Computed values

Q: What does r2SCAN+rVV10 with HSE06 band edges give for interstitial Ti in Ba2TiS4 (P21/m)?
A: The (+4/+3) level relative to the valence band maximum is 0.39 eV, the (+4/+3) level's depth below the conduction band minimum is 2.91 eV, the (+3/+2) level relative to the valence band maximum is 1.26 eV, the (+3/+2) level's depth below the conduction band minimum is 2.04 eV, the (+2/+1) level relative to the valence band maximum is 2.12 eV and the (+2/+1) level's depth below the conduction band minimum is 1.18 eV.

Q: What does HSE06 give for a Li atom occupying a Cd lattice site (Li_Cd) in rhombohedral MgCdO2 (magnesium cadmium oxide) (R-3m)?
A: The (+1/-1) level relative to the valence band maximum is 0.48 eV and the (+1/-1) level's depth below the conduction band minimum is 2.45 eV.

Q: What does HSE06 give for the Hf–Hf complex (Hf_Al–Hf_Al) in corundum (Al2O3) (remark: some electrons of Hf_Al–Hf_Al(-3) may be the host's own)?
A: The (-2/-3) level relative to the valence band maximum is 7.84 eV and the (-2/-3) level's depth below the conduction band minimum is 0.27 eV.

Task: estimate the HSE06 result for Dy on the Ba site (Dy_Ba) in double perovskite DyBa2SbO6 (remark: 4f levels left out).
Answer: (+1/-1) level relative to the valence band maximum 4.22 eV, (+1/-1) level's depth below the conduction band minimum 1.42 eV, (-1/-3) level relative to the valence band maximum 4.51 eV and (-1/-3) level's depth below the conduction band minimum 1.13 eV